Task: estimate the RPBE result for a Hᵢ center in 2H-tungsten diselenide (2H phase, experimental lattice parameters, charge state +1, D3h symmetry).
Answer: mean distance from H to 3 W neighbours (for the defect's H) 1.915 Å

Task: estimate the r2SCAN-D4//PBE0-D3(BJ) result for the gas-phase reaction GeMeF3 → GeF3 + Me.
Answer: bond dissociation enthalpy at 298 K 333.5 kJ/mol